{"compound": "hexagonal lanthanum sesquioxide", "system": "pair made of Sr at the La position and a vacancy on the O sublattice, ground-state structure at each charge state q", "method": "r2SCAN", "remark": "its two charges lie on unlike sites or axes; not checked against measurements", "(1+/0) donor level above the valence band [eV]": 3.16, "pressure coefficient of ε(+1/0) − EV [meV/GPa]": 24, "d[EC − ε(+1/0)]/dP [meV/GPa]": -22}
{"compound": "amorphous phase of In-Ga-Zn-O with 1:1:4 cation stoichiometry", "system": "O atom (bonded to 2 In and 2 Zn; 3.05 Å from the defect) (the higher in shift of 2 such) at an O vacancy holding one H (charge -1; as H on metal; the missing O was bonded to 1 In, 1 Ga and 2 Zn; nearest metals Ga at 1.9 Å, Zn at 2.1 Å, In at 2.4 Å, Zn at 2.6 Å and In at 3.3 Å)", "method": "r2SCAN", "remark": "not checked against measurements; a learned potential made the glass; it may ionize in a larger cell; metals trap two of the electrons, and in HSE06 such forms are almost never as stable as charge +1; without the cell's charged background, about 0.2 eV higher per unit of positive charge; with the core hole its sign may differ", "initial-state chemical shift of the O 1s binding energy from its mean in the defect-free film [eV]": 0.27, "defect-induced initial-state shift in the O 1s binding energy of the same atom [eV]": -0.24}
{"compound": "amorphous Ga-Zn oxide (Ga:Zn = 1:5)", "system": "O atom (bonded to 4 Zn at 1.95 to 2.08 Å) (the higher in coupling of 2 such), defect-free, quenched sample 4", "method": "r2SCAN", "remark": "such values missed their lab check; a learned potential made the glass", "¹⁷O C_Q [MHz]": 2.22, "quadrupolar asymmetry parameter ηQ": 0.86}
{"compound": "Ni₁ on 3% biaxially strained (tensile) monolayer WSe2", "method": "PBEsol", "remark": "the same calculation in r2SCAN+rVV10 missed its lab check on metal adatoms; the adatom is metastable, as it's lower once it enters or rearranges the surface", "adatom binding energy relative to the free atom (negative = bound) [eV]": -3.535}
{"compound": "the first transition state in the aqueous oxidation of the Ge-Si bond of GeH2F-SiH3 (a cluster model of SiGe) by peracetic acid", "system": "3 further explicit waters, etchant at 1 mol/L, multistep oxidation; at this point: Si-O forms", "method": "B3LYP-D4/C-PCM", "r(Ge–Si_leaving) [Å]": 2.403, "unsigned wavenumber of the imaginary mode [cm-1]": 81}
{"compound": "tantalum(IV) carbide (TaC)", "space_group": "#225", "system": "Sb diffusion via vacancies, substitutional on the Ta site, paired with a Ta vacancy, chemical potentials limited by the elemental phases or spontaneous vacancy formation, competing compounds neglected", "method": "RPBE on r²SCAN geometries", "remark": "the same calculation in r2SCAN missed its lab check; diffusion in real samples may be far faster", "Ta-rich activation energy for diffusion via equilibrium vacancies [eV]": 7.36, "C-rich activation energy for diffusion via equilibrium vacancies [eV]": 6.95}
{"compound": "the reaction IrCl(CO)3* → IrCl(CO)2* + CO* on Si-terminated IrSi(011) (axes b < a < c) precovered with 7.6 Cl per nm²", "system": "1.57 nm² cell", "method": "harmonic transition-state theory on RPBE//rev-vdW-DF2", "remark": "a bond is so stretched that an adsorbate may be little more than its pieces; the layer rearranges into a higher form than its reference, and a lower one may exist; an adsorbed state may be short-lived; it may split as it lands; may be too fast, as any rise to the separated fragments isn't counted; the reactant is unbound in this method, so this means little", "log10 of the rate constant of the forward reaction in s⁻¹ at 200 °C": 7.3, "log10 of the rate constant of the forward reaction in s⁻¹ at 300 °C": 8.2, "log10 of the rate constant of the forward reaction in s⁻¹ at 400 °C": 8.8}
{"compound": "platinum dialuminide (PtAl2)", "space_group": "#225", "system": "cubic fluorite phase, [221] tensile loading, zero lateral and shear stresses", "method": "r2SCAN", "remark": "past the first instability in r2SCAN", "deformation energy ΔE at 25% strain in tension [meV per atom]": 287.4, "deformation energy ΔE at 27.5% strain in tension [meV per atom]": 331.6, "deformation energy ΔE at 30% strain in tension [meV per atom]": 376.4, "deformation energy ΔE at 32.5% strain in tension [meV per atom]": 420.4}